DFT results

compound, symmetry, functional, result
FrVMo2O8, #164, r2SCAN+U, "sizes of spin moments (with spin-orbit coupling, V) 1.47 μB"
Li2MnHfS4, #10, r2SCAN shifted to the HSE06 gap, calculated onset above band gap 0.97 eV; onset of direct absorption at 10 per μm 2.73 eV; direct absorption at 589 nm 0.18 per μm; efficiency of an ideal solar cell 0.5 μm thick by direct absorption 11.0 %